compound, symmetry, case, theory, remark, result
bare r-TiO2(110) (rutile phase), -, "Cl atom (in Cl3Hf; bonded to Hf, and to Ti of the surface; one of 2 alike) of the adsorbed product of the step HfCl4 → HfCl3* + Cl*, areal coverage of 0.87 per square nanometer", PBEsol ΔSCF on r²SCAN+rVV10 geometries, not checked against measurements; the product may have lower forms, ΔEB(Cl 2p3/2) relative to Hf-bonded Cl in HfCl4 gas -1.82 eV
rearrangement of adsorbed Ta(NH3)Cl4 to adsorbed Ta(HCl)(NH2)Cl3 on the N-terminated (10-11) surface of ε-TaN, -, -, harmonic transition-state theory on optB88-vdW//rev-vdW-DF2, "the same calculation in rev-vdW-DF2 missed its lab check on barriers; only an estimate, as no saddle converged; further bonds break past the saddle", decadic logarithm of the forward rate coefficient in s⁻¹ at 200 °C -4.1; decadic logarithm of the forward rate coefficient in s⁻¹ at 300 °C -0.9; decadic logarithm of the forward rate coefficient in s⁻¹ at 400 °C 1.4; log10(k_rev/s⁻¹) at 300 °C 6.4
"hydroxylated β-Ga2O3(010) slab with initial terminal and bridging OH densities of 5.8 and 5.8 nm⁻², respectively, and Br in place of 5.8 OH per nm²", -, "removal of one surface atom as GaBr3(g), 1.37 nm² slab cell", RPBE//r²SCAN+rVV10, not checked against measurements; an upper bound, "ΔE_removal at the most favorable site found, with any ligands drawn from the surface 0.72 eV"
amorphous Al2O3 on single-layer MoS2, -, O atom (bonded to 3 Al at 1.74 to 1.87 Å; 6.4 Å into the amorphous Al2O3 from the interface) in a stack, HSE06 on HSE06+D3(BJ) geometries, one small model of the interface, q_IAO(O) in the ground state -0.90 e
cubic calcium difluoride (CaF2), No. 225, "fluorite structure, (111)[11-2] shear, other stress components relaxed", r2SCAN, -, relative volume change at 1.4% shear strain 0.0 %; relative volume change at 3.5% shear strain 0.0 %; relative volume change at 7% shear strain 0.2 %; relative volume change at 10.5% shear strain 0.4 %; relative volume change at 14% shear strain 0.8 %
Au(111) with 7.7 F per nm² on its terrace, -, "etch step *AuF2 + *F → AuF3(g) (the Au is an adatom, and takes F from the terrace), 1.16 nm² cell", r²SCAN+rVV10, a structure isn't fully relaxed, "r(Au-F) at the TS, bond formed 2.04 angstrom; Au-F separation at the saddle point (bond broken in the reaction) 3.03 angstrom; minimum possible magnitude of the TS imaginary frequency 90 cm^-1"
Si dangling bond (backed by two Si and one O) near the interface of SiO2 on Si(001) (model 3), -, "0.7 Å into the Si from interface 2, total charge 0, reaction: Si• + H2O → Si-OH + H", r²SCAN+rVV10 + transition-state theory with a kT/h prefactor, "one path at one site in one model; the released atom ends up bonded, not free; an end point may not be fully relaxed; not checked against measurements", "log10(k_reverse [s⁻¹]) at 125 °C, incl. ZPE -1.7; log10(k_reverse [s⁻¹]) at 400 °C, incl. ZPE 4.5"
HfZrO4, Pc, "N on O's site next to a vacancy of O, polar orthorhombic phase, Hf and Zr in alternate (001) planes, charge -1, on the O site with 2 Hf at 2.12 to 2.24 Å and 2 Zr at 2.15 to 2.26 Å and the O site with 2 Hf at 2.13 to 2.25 Å and 2 Zr at 2.13 to 2.26 Å", r2SCAN, such values missed their lab check, "initial-state shift in O 1s core-electron binding energy (ΔCEBE) from its perfect-crystal value, for a single atom 2.7 Å from the defect center -0.22 eV; initial-state shift in O 1s core-electron binding energy (ΔCEBE) from its perfect-crystal value, for a single atom 2.8 Å from the defect center -0.10 eV; initial-state shift in O 1s core-electron binding energy (ΔCEBE) from its perfect-crystal value, for a single atom 2.9 Å from the defect center -0.16 eV; initial-state O 1s core-level binding-energy shift relative to the perfect crystal, averaged over 2 atoms 3.0 Å from the defect center -0.04 eV; initial-state shift in O 1s core-electron binding energy (ΔCEBE) from its perfect-crystal value, for a single atom 3.1 Å from the defect center -0.17 eV; initial-state shift in O 1s core-electron binding energy (ΔCEBE) from its perfect-crystal value, for a single atom 3.3 Å from the defect center -0.17 eV"
graphene-supported Mo_5 cluster, -, prior to any reaction with the substrate, PBEsol, the same calculation in r2SCAN+rVV10 missed its lab check; the program warned about an electronic state, energy of the heaped or upright form less the flat-lying form -1.80 eV
gaseous [MoOCl4]2, -, -, PBE0-D3(BJ), -, "R(Mo-O), central atom-ligand 1.632 angstrom; min. d(Mo-Cl) (central atom–ligand) 2.273 angstrom; maximum Mo-Cl distance between the central atom and its ligands 3.109 angstrom; intrinsic atomic orbital charge on the central Mo 1.43 e; net atomic charge of the central molybdenum atom by Bader partitioning 2.43 e; distance between the two central atoms 4.300 angstrom"
"amorphous multicomponent oxide with In, Ga and Zn cations in a mole ratio of 3:1:2", -, "Zn atom (bonded to 4 O; to 5 O without the defect; 3.58 Å from the defect) at an O vacancy holding two H (charge 0; as two H on metals; the missing O was bonded to 1 In, 1 Ga and 2 Zn; nearest metals Zn at 1.9 Å, Ga at 1.9 Å, Zn at 2.2 Å, In at 2.8 Å and Ga at 3.4 Å)", r2SCAN, not checked against measurements; a learned potential made the glass; with the core hole its sign may differ, "Zn 1s BE shift (initial state only) vs. mean Zn BE of the defect-free film -0.42 eV; ΔEB(Zn 1s, initial state) with respect to the same site in the defect-free cell -0.21 eV"
dissociative electron attachment to gas-phase BiBr producing Bi⁻ and Br, -, -, CCSD(T)//ωB97X-D3(BJ), not checked against measurements, thermochemical onset at 0 K 1.44 eV